Calculated properties

We ran PBEsol+D3(BJ) on CaAg2S2 (calcium silver sulfide) [No. 164] and found that its me* is 0.17 m₀.
We ran SOGGA on LaAg3In2 [Cmmm] and found that its volume is 21.6 A^3/atom.
We ran mBEEF on chalcopyrite GaAlAs2 [I-42d] and found that its volume is 22.9 A^3/atom.
When intermetallic CsHg2 [No. 74] is calculated with AM05 (remark: doubtful: it includes the strain energy of another functional's geometry), the formation energy is -0.24 eV per atom.
We ran r2SCAN on LiSnBr3 [P21/m] (+1.12% shear strain between [100] and [010]) (remark: without LO-TO splitting) and found that its highest Γ-point phonon frequency is 329 cm^-1.
We ran HSE06 on Ti3Rh [Cmcm] and found that its mean density of states in a window of roughly ±0.2 eV centred on EF is 0.403 states/eV per atom.
When orthorhombic Sb2Se3 [Pnma] (-3% biaxial strain in the (010) plane, other dimensions held) is calculated with rVV10, the mean in-plane stress σ∥ (positive = tensile) is -2.180 GPa.
When ordered KRbSe0.5Te0.5 [No. 160] is calculated with AM05, the relative permittivity εr (electronic contribution, averaged over directions) is 3.376, the polarization-averaged long-wavelength refractive index is 1.837 and the optical anisotropy Δn (ne − no) is 0.001.
When SrCo2Si2 (strontium cobalt silicide) [No. 139] (on the lattice of SrCo2Ge2) is calculated with r2SCAN (remark: without LO-TO splitting), the highest Γ-point phonon frequency is 374 cm^-1.
We ran PBEsol on ZnRhF6 (zinc rhodium fluoride) [No. 148] (remark: without LO-TO splitting) and found that its highest Γ-point phonon frequency is 598 cm^-1.
We ran DD-r2SCANH on RbAgMgCl4 (rubidium silver magnesium chloride) [No. 107] (on the lattice of RbKMgCl4) and found that its calculated Eg^dir is 6.421 eV.
When intermetallic LaYRuPd [No. 216] is calculated with rVV10, the formation energy is -0.52 eV per atom.
We ran PBEsol+D3 on ordered TlOCl0.5I0.5 [No. 25] (+3.6% biaxial strain in the (001) plane, other dimensions held) and found that its calculated energy gap is 0.00 eV.
We ran PBEsol on TaCoSi (tantalum cobalt silicide) [No. 63] and found that its formation energy is -0.71 eV per atom.
We ran PBEsol on MgS [P42/mnm] (+1% biaxial strain in the (110) plane) and found that its E_strained − E_unstrained is 1.318 meV per atom and its mean in-plane stress σ∥ (positive = tensile) is 0.901 GPa.
We ran PBEsol on intermetallic TiFeCo3Au [No. 160] (remark: doubtful) and found that its net spin moment is 0.89 Bohr magnetons per atom.